First-principles data

## bare Mo(110) vs. a-SiO2 (4.1 OH/nm²), initial uptake of Mo(CO)6 after the inhibitor C6H6 (100 Pa; a layer with a one-molecule gap in each cell wherever it stays), gas-phase precursor at a pressure of 10 Pa
transition-state theory on rev-vdW-DF2//r2SCAN+rVV10 (no better than guessing on published processes) results
remark: this method missed its lab check on sticking probabilities; first steps on ideal surfaces, not a film's selectivity; one patch of a glass that a learned potential made; the slab has a lower form; this approach missed its lab check on selectivity; uptake on Mo(110) may be too high
orders of magnitude by which uptake on Mo(110) is faster than on SiO2 at 150 °C: 11.6
orders of magnitude by which uptake on Mo(110) is faster than on SiO2 at 250 °C: 10.3
orders of magnitude by which uptake on Mo(110) is faster than on SiO2 at 350 °C: 9.3

## wurtzite Al0.67Sc0.33N co-doped with Ca (2.08% of cation sites) and Si (2.08% of cation sites), cell and ions relaxed to zero stress, single Al30Sc16SiCaN48 SQS cell
r2SCAN+rVV10 results
remark: this method missed its lab check
kt²: 21.0 %

## InP (P63mc), I2 stacking fault on (0001), repeated every 48 Å
TASK on r2SCAN geometries results
remark: not checked against measurements
calculated energy gap E_g of the pristine crystal (no fault): 1.904 eV

## bare TiN(100) vs. amorphous HfO2 (6.7 OH nm⁻²), initial uptake of tetrakis(dimethylamido)hafnium after the inhibitor acetylacetone (enol) (100 Pa; a layer with a one-molecule gap in each cell wherever it stays), gas-phase precursor at a pressure of 10 Pa
transition-state theory on optB88-vdW//r2SCAN+rVV10 (no better than guessing on published processes) results
remark: r2SCAN+rVV10 missed its lab check on sticking probabilities; first steps on ideal surfaces, not a film's selectivity; one patch of a glass that a learned potential made; the limits are for a further step that takes 1 s or no time; this approach missed its lab check on selectivity; uptake on HfO2 is rough; uptake on TiN(100) may be too low
lower bound on log₁₀(r_TiN(100)/r_HfO2) at 150 °C: -16.4
lower bound on log₁₀(r_TiN(100)/r_HfO2) at 250 °C: -15.0
lower bound on log₁₀(r_TiN(100)/r_HfO2) at 350 °C: -14.8
upper limit of the common logarithm of the ratio of the uptake rate on the (100) surface of TiN to that on HfO2 at 150 °C: -5.7
upper limit of the common logarithm of the ratio of the uptake rate on the (100) surface of TiN to that on HfO2 at 250 °C: -4.8
upper limit of the common logarithm of the ratio of the uptake rate on the (100) surface of TiN to that on HfO2 at 350 °C: -4.2

## amorphous InGaZnO4 of low density (5.53 g/cm³), O atom (bonded to 2 Ga; 3.35 Å from the defect) at an O vacancy holding one H (charge +1; as H on metal; the missing O was bonded to 3 Ga and 1 Zn; nearest metals Ga at 2.1 Å, Zn at 2.2 Å, Ga at 2.4 Å, Ga at 2.5 Å and Ga at 3.1 Å)
r2SCAN meta-GGA results
remark: not checked against measurements; a learned potential made the glass; the structure isn't a minimum in HSE06; without the cell's charged background, about 0.2 eV higher per unit of positive charge; with the core hole its sign may differ
initial-state chemical shift of the O 1s binding energy from its mean in the defect-free film: -0.58 eV
initial-state chemical shift of the O 1s XPS binding energy from the same atom's defect-free value: 0.15 eV

## diamond cubic Si (#227), Mn at an interstitial site, charge +1, spin 2, about C3v symmetry, nucleus: Si with 4 Si at 2.35 to 2.43 Å and 1 Mn at 2.40 Å, 2.4 Å from the atom with the most spin
PBEsol on HSE06 geometries results
remark: the isotropic part lacks core polarization
Si-29 contact hyperfine constant: 12.3 MHz
b(²⁹Si) (A∥ = a + 2b): 1.45 MHz

## a-SiCN:H (39 at.% H, Si36N22C28H54), reaction Si-C + CH3OH → Si-OCH3 + H-C of one molecule with one Si-C bond, attack at Si bearing 1 H, 1 N and 2 C, on one 1.89 Å bond picked for its low-lying product, the leaving C linked to 1 H and 3 Si at 90°, 110° and 146° to the bond
transition-state theory on r2SCAN+rVV10 results
remark: not checked against measurements; the glass is a bond-switching model; no tunnelling or back reaction
decadic logarithm of the kinetic prefactor in s⁻¹ with the zero-point vibrational term at 25 °C: 14.0
log10 of the rate constant in s⁻¹ from the pre-reaction complex at 400 °C: -0.4
log10 of the reaction rate per bond in s⁻¹ at 400 °C, in equilibrium with the gas at 1 bar: -3.2
decadic logarithm of the kinetic prefactor in s⁻¹ with the zero-point vibrational term at 400 °C: 12.5
log10 of the rate constant in s⁻¹ from the pre-reaction complex at 900 °C: 4.7
log10 of the reaction rate per bond in s⁻¹ at 900 °C, in equilibrium with the gas at 1 bar: 0.4

## clean α-Al2O3(0001) surface, ordered monolayer of the amine C6H7N (R-NH2 → RNH2*, R = phenyl), 5.11 × 10¹⁴ molecules/cm², 2 per cell
rev-vdW-DF2 results
mean number of adsorbate–substrate bonds: 1 per molecule
avg. bond length, adsorbate N to substrate Al: 2.06 Å

## antipolar Pbca phase of HfO2 with Sc substituted on 18.8% of the cation sites and 4.69% of the O sites vacant for charge compensation, cell and ions relaxed to zero stress, single Hf26Sc6O61 SQS cell
r2SCAN+rVV10 results
effective CN of Sc: 6.0
mean bond length around Sc: 2.126 Å
effective CN of Hf: 6.6
mean bond length around Hf: 2.122 Å
effective CN of O: 3.4
mean bond length around O: 2.123 Å

## clean W(100), one impact of a neutral 25 eV He atom, incident along the normal, on a line that passes 0.42 Å from W at the top and 1.76 Å from W 1.5 Å below the top, slab at 0 K, at the moment of the greatest force on the projectile
PBEsol on r2SCAN geometries results
remark: not checked against measurements; one trajectory, not a mean
potential energy U, with U = 0 for the slab at rest and the projectile infinitely far away: 20.73 eV

## substrate-free ZrO2 film with a thickness of 6 cation layers, cut parallel to the (001) plane of the polar Pca21 crystal, polar axis ∥ c, H2O adsorbed on both sides (2 per side per 27 Å² cell), the positive side losing 1 H⁺ per cell to the negative side
one-shot HSE06 on r2SCAN+rVV10 orbitals and geometries results
remark: not checked against measurements
surface energy (mean of both faces, relative to the crystal and free H2O at 0 K): -0.10 J/m²
E_form from bulk monoclinic P21/c and free molecular H2O at 0 K: 34.4 meV per cation
E_rel of the parent crystal (reference: bulk monoclinic P21/c): 62.4 meV per cation

## gaseous ZrF(OH)3, name: fluorotrihydroxozirconium
ωB97M-V//ωB97X-D3(BJ) results
O(2p) character of the hole left by vertical ionisation: 99 %
RMS radius of the orbital vacated by vertical ionization: 2.0 Å

## 77° (9 -5 -4 -3)/(-3 8 -5 -7) asymmetric GB in hcp Ru
r2SCAN + Landauer transport results
remark: this method missed its lab check
specific resistance: 0.704 fΩ m²
average electron reflection coefficient, incident from the (9 -5 -4 -3) grain: 51.0 %
average electron reflection coefficient, incident from the (-3 8 -5 -7) grain: 54.7 %
specific Landauer conductance (per unit area): 0.7506 ×10¹⁵ S/m²

## the gas-phase ion-pair formation e⁻ + IrHCl → IrH⁺ + Cl⁻ + e⁻
B2GP-PLYP-D3(BJ)//ωB97X-D3(BJ) results
remark: not checked against measurements
thermochemical onset at 0 K: 8.65 eV

## O vacancy with added H near the interface of amorphous Al2O3 on β-Ga2O3(-201), 1.1 Å into the a-Al2O3 from interface 1
r2SCAN meta-GGA results
remark: one site in one model; a lower structure may be missing; the passivant doesn't stay bonded at the defect; a nearby site is lower; a lower state of another sort isn't counted; not checked against measurements
binding energy (positive if bound) relative to a free H atom (Fermi level at the VBM of β-Ga2O3): 4.14 eV
binding energy (positive if bound) relative to a free H atom (Fermi level at mid-gap of β-Ga2O3): 2.63 eV

## aqueous half-reaction [Mn(OH)4(H2O)2]⁻ + e⁻ ⇌ [Mn(OH)4]²⁻ + 2 H2O
ωB97M-V/C-PCM//B3LYP-D4 with no outer waters and a literature proton hydration energy results
remark: the same calculation in ωB97M-V/SMD missed its lab check; a structure keeps a stray imaginary mode
standard reduction potential on the SHE scale: -0.62 V

## 12.5% Ce-substituted polar orthorhombic ZrO2 (Pca21) with layer-by-layer dopant filling of adjacent cation planes normal to a, unstressed, Zr28Ce4O64 simulation cell, polarization switching of 32 f.u. along the lowest unconstrained path identified
HSE06 on r2SCAN+rVV10 geometries results
remark: not checked against measurements
switching barrier E_b: 22.2 meV per formula unit

## gas-phase dissociation Cu(OEt)⁺ → Cu + OEt⁺ (rearranged)
ωB97M-V//ωB97X-D3(BJ) results
remark: not checked against measurements
0 K dissociation energy: 0.63 eV

## amorphous Ta2O5 surface with an OH density of 4.7 nm⁻², reaction Hf(NEtMe)4 → Hf(NEtMe)3* + NEtMe* (Hf(NEtMe)4 = tetrakis(ethylmethylamido)hafnium), supercell area of 1.27 nm²
r2SCAN+rVV10 results
remark: one patch of a glass that a learned potential made; other bonds change too; the slab has a lower form
atoms-in-molecules (AIM) charge of the reacting Ta atom at the transition state: 3.02 e
atoms-in-molecules (AIM) charge of the reacting O atom at the transition state: -1.29 e
atoms-in-molecules (AIM) charge of the reacting Hf atom at the transition state: 2.47 e
atoms-in-molecules (AIM) charge of the reacting N atom at the transition state: -1.25 e

## reaction of adsorbed ZnCl with adsorbed H to form adsorbed Zn and adsorbed HCl on Ni(111)
optB88-vdW//rev-vdW-DF2 results
remark: this method puts whole depositions too far uphill
reaction energy relative to isolated adsorbed species, without coadsorbate interactions: 1.44 eV

## clean Ir(111), C atom (bonded to 3 H and C; C-C 1.51 Å) of intact adsorbed acetylacetone (enol), coverage 0.98 × 10¹⁴ cm⁻²
r2SCAN+rVV10 results
shortest C–H bond length: 1.09 Å
C-H bond length (max): 1.10 Å
height h above the top non-H atom of the adsorbate-free slab: 3.2 Å

## SnAgY (#186), r2SCAN-relaxed structure
r2SCAN + SOC results
ρλ along the a axis at constant λ: 69.0 ×10⁻¹⁶ Ω m²
c-axis ρ₀λ figure of merit in the constant-mean-free-path approximation: 147 ×10⁻¹⁶ Ω m²
resistivity-mean free path product ρλ in the constant-λ approximation (from the orientationally averaged conductivity): 83.9 ×10⁻¹⁶ Ω m²

## gaseous SiMe3, name: trimethylsilyl radical
ωB97M-V//ωB97X-D3(BJ) results
EA_ad: 0.92 eV

## β-ZrF4(-111), reaction Zr(PMe3)* + PMe3(g) → Zr(PMe3)2* at a top Zr atom (originally bonded to 6 F), 1.80 nm² cell
rev-vdW-DF2//r2SCAN+rVV10 results
remark: not checked against measurements; a state may be metastable
reaction energy of the ligand uptake step: -0.46 eV